First-principles data

compound	case	functional	remark	isotropic component of the ¹⁷⁷Hf hyperfine tensor [MHz]	¹⁷⁷Hf anisotropic hyperfine parameter b (A∥ = a + 2b) [MHz]
m-HfO2	Sc_Hf–In_Hf center, charge -1, spin 1/2, about C1 symmetry, nucleus: Hf with 7 O at 2.02 to 2.28 Å, 4.63 Å from the atom with the most spin	PBEsol on HSE06 geometries	a lower, rearranged state exists; the isotropic part lacks core polarization	9.64	1.06